DFT results

compound & functional & remark & reaction enthalpy ΔHr at T = 298 K [kJ mol⁻¹] \\
\hline
gas-phase reaction TiCp(NMe2)3 + H2O → TiCp(NMe2)2(OH) + HNMe2 & CCSD(T)//PBE0-D3(BJ) & not checked against measurements & -42.5 \\